Calculated properties

crystal & system & functional & net spin on all the Li atoms [electrons] & net spin on all the Mg atoms [electrons] & net spin on all the O atoms [electrons] \\
\hline
magnesium monoxide (MgO) & V$_{\mathrm{Mg}}$–Li$_{\mathrm{Mg}}$ pair, 0 charge state, S = 1/2, near-C2v symmetry & PBEsol on HSE06 geometries & 0.01 & 0.00 & 0.99 \\